Simulation summary

* Li10N3I (space group P-6m2, no. 187): r²SCAN shifted to the HSE06 gap ordinary refractive index at 589 nm 2.31, refractive index along the c axis at 589 nm 2.28
* YPd5Sn (space group P4/mmm): r²SCAN absorption cross section per particle volume (C_abs/V) for a small sphere immersed in water, 400 to 700 nm 15 μm²/μm³, absorption cross section per particle volume (C_abs/V) for a small sphere immersed in water, 700 to 1350 nm 3.6 μm²/μm³
* Ca6Te5Se (space group C2/m, no. 12): r²SCAN+rVV10 hole mass mh at 3 degrees from [101] 0.60 m_0, hole mass transverse to that direction 0.64 m_0
* TeOF2 (space group Pnna, no. 52): r²SCAN+rVV10 nearest-neighbour bond length d(Te–O) 1.93 Å, nearest-neighbour bond length d(Te–F) 2.01 Å